formula & symmetry & system & functional & remark & result \\
\hline
gaseous TiCl2(OH) & - & name: dichloro(hydroxo)titanium & binary-encounter-Bethe (BEB) theory on G0W0 levels//ωB97X-D3(BJ) & not checked against measurements & σ$_{ion}$ (total, electron impact, 70 eV) 12.4 Å²; σ$_{ion}$ (total, electron impact, 100 eV) 12.1 Å²; σ$_{ion}$ (total, electron impact, 200 eV) 9.70 Å²; σ$_{ion}$ (total, electron impact, 500 eV) 5.75 Å²; σ$_{ion}$ (total, electron impact, 1000 eV) 3.50 Å² \\
reaction Cu(hfac)(vtms)* → Cu(vtms)* + hfac* on Al-terminated θ-CuAl2(001) precovered with 5.5 C2H5 per nm² & - & 1.83 nm² cell, hfac: hexafluoroacetylacetonate, vtms: vinyltrimethylsilane, SiC5H12 & harmonic transition-state theory on rev-vdW-DF2 & this method missed its lab check on clean surfaces' barriers; the surface itself rearranges; it may split as it lands; the layer rearranges into a higher form than its reference, and a lower one may exist; no saddle was found on the path; may be too fast, as any rise to the separated fragments isn't counted & 200 °C forward rate constant, log10(k/s⁻¹) -0.8; 300 °C forward rate constant, log10(k/s⁻¹) 1.4; 400 °C forward rate constant, log10(k/s⁻¹) 2.9 \\
Rh(CH$_2$CHCH$_2$)$_3$ adsorbate on Rh(111) & - & - & optB88-vdW//rev-vdW-DF2 & the same calculation in rev-vdW-DF2 missed its lab check on binding energies & harmonic free energy of adsorption at 10 Pa and 200 °C -0.55 eV; harmonic free energy of adsorption at 10 Pa and 300 °C -0.27 eV; harmonic free energy of adsorption at 10 Pa and 400 °C 0.01 eV \\
bare ruthenium (0001) substrate & - & band of the up-and-down vibration of H bonded to three Ru (mixed with the in-plane vibration of H bonded to three Ru; one mode per cell) at the reacting site after the step BH3 → BH2* + H*, 1.0 nm² supercell & r2SCAN+rVV10 & such values missed their lab check in r2SCAN+rVV10; the product may have lower forms & harmonic frequency 1262 cm-1; harmonic wavenumber after deuteration (H → D) 896 cm-1 \\
CCHCHO* → CCHCO* + H* on Pt(111) & - & - & harmonic transition-state theory on rev-vdW-DF2 & this method missed its lab check on barriers & 200 °C forward rate constant, log10(k/s⁻¹) 8.8; 300 °C forward rate constant, log10(k/s⁻¹) 9.7; 400 °C forward rate constant, log10(k/s⁻¹) 10.3; log10 of the backward rate constant in site⁻¹ s⁻¹ at 300 °C and unit coverages 5.0 \\
a-SiO$_2$ with 4.1 surface OH sites per nm² & - & band of the Si-O stretch of OH bonded to Si (mixed with the motion of the slab's own bonds; the lower in wavenumber of 2 such; 4 modes per cell) at the reacting site before the step O-H* + Si(nPr)(OMe)3 → O-Si(OMe)3* + C3H8, 1.5 nm² supercell & r2SCAN+rVV10 & such values missed their lab check in r2SCAN+rVV10; one small patch, and a learned potential made the glass & intensity-weighted ⟨ν̃_harm⟩ 964 cm-1; harmonic wavenumber after deuteration (H → D) 918 cm-1 \\
bare NiO(100) & - & reaction Ni* + 2 HCl(g) + 2 PMe3(g) → Ni vacancy holding 2 H + NiCl2(PMe3)2(g) at a top Ni atom (originally bonded to 5 O), 1.38 nm² cell & rev-vdW-DF2//r2SCAN+rVV10 & not checked against measurements; another spin state is close in energy & ΔE$_{overall}$ per atom removed -3.29 eV \\
C adatom with one dangling bond and three Si back-bonds, positioned over a second-layer C, near the 4H-SiC/SiO$_2$ interface on the polar faces & - & 0.5 Å into the amorphous SiO2 from interface 1, the Si face, (0001), of 4H-SiC against SiO2, total charge 0, reaction: among the atoms of C• + H2O, a step that breaks Si-C and O-H and forms C-H & LC-ωPBE + transition-state theory with a kT/h prefactor & one path at one site in one model; a more direct path may be much lower; not checked against measurements & log10 of the reverse-reaction rate per second with zero-point vibrational energy correction, 125 °C -31.7; log10 of the reverse-reaction rate per second with zero-point vibrational energy correction, 400 °C -13.3 \\
bare Mo(110) slab & - & F atom (bonded to Ta, and to 2 Mo of the surface) of intact adsorbed TaF5, surface coverage 0.89 nm⁻² & RPBE ΔSCF on r2SCAN+rVV10 geometries & its lab check passed, but had no case like this; partly dissociated, with a bond stretched by over 18% & F 1s binding energy (referenced to the Fermi level, calibrated to one measured line) 684.39 eV \\
HfZrO4 & Pc & F on O's site next to La on Hf's site, polar orthorhombic phase, Hf and Zr in alternate (001) planes, charge -1, spin 1/2, on the O site with 1 Hf and 2 Zr at a mean 2.11 Å, about C1 symmetry, nucleus: La with 7 O at 2.21 to 2.82 Å and 1 F at 2.44 Å, part of the defect, 3.83 Å from the atom with the most spin & HSE06 hybrid DFT & hardly checked against measurements for such a metal; the isotropic part lacks core polarization & principal ¹³⁹La hyperfine coupling of smallest magnitude -0.41 MHz; middle eigenvalue of the ¹³⁹La hyperfine interaction tensor (ordered by absolute value) 0.63 MHz; lanthanum-139 principal hyperfine constant A$_{zz}$ (largest in magnitude) -0.87 MHz \\
Bi3SbTe6 & R-3m & interstitial Au, an ordered alloy & DD-RSH-CAM & - & r$_{min}$(Au–Te), charge state q = +1 2.91 Å \\
cubic ordered In$_{0.25}$Al$_{0.75}$P & P$\bar{4}$3m, No. 215 & Mg$_{Al}$ defect, ordered alloy & r2SCAN with HSE06 band edges & a further charge may be stable; this method missed its lab check & maximum stable charge state, q$_{max}$ 0.00 e; lowest stable charge state -1 e \\
cubic Ni & Fm$\bar{3}$m, No. 225 & Mo$_{Ni}$–Va$_{Ni}$ complex, in the most stable geometry along its diffusion pathway & DFT (PBEsol) & - & local moment of the impurity atom -0.2 μ_B; change in total magnetic moment due to the defect -5.4 μ_B \\
beta-Ga2O3 & C2/m & vanadium (V, which isn't a vacancy) on Ga's site, on the Ga site with 6 O neighbours at a mean 2.00 Å, net spin 0 μB at charge +2 and 1 μB at charge +1, in a metastable form at charge +2 & HSE06 + one-dimensional multiphonon theory & other routes probably dominate; depends on where the coupling is taken; such values missed their lab check badly, and real capture can be far faster & direct NMP electron capture cross section, 300 K, charge state +2 3.9e-23 cm²; direct NMP electron capture cross section, 150 K, charge state +2 2.9e-24 cm²; direct NMP electron capture cross section, 450 K, charge state +2 5.6e-22 cm²; C$_n$ (300 K, direct multiphonon capture, defect charge q = +2 before capture) 8.9e-16 cm³/s; thermal activation energy of σ$_n$ near 300 K, electron capture at q = +2 0.15 eV \\
SiH$_3$CH$_3$(ads) → CH$_3$(ads) + SiH$_3$(ads) on the Si-terminated (10$\bar{1}$2) surface of NbSi$_2$ at a CH$_3$O precoverage of 7.8 nm⁻² & - & 1.53 nm² surface supercell & RPBE//rev-vdW-DF2 & the surface itself rearranges; the layer rearranges into a higher form than its reference, and a lower one may exist; the clean surface was searched harder than the layer; only an estimate, as no saddle converged; it binds differently on the clean surface & ΔE$_{TS}$ relative to the clean surface (gas-phase reference for both) 2.46 eV \\
otherwise H-covered Si(001)-2×1 & - & band of the antisymmetric Ge-H stretch of GeH3 bonded to Sn (2 modes per cell) at the reacting site after the step Ge2H6(g) → GeH3* + GeH3* (at the two atoms of one dimer (bare Si and bare Sn)), 2.4 nm² cell & DFT (PBEsol) & not checked against measurements; the product may have lower forms & infrared intensity per cell for polarization perpendicular to the surface 12 km/mol \\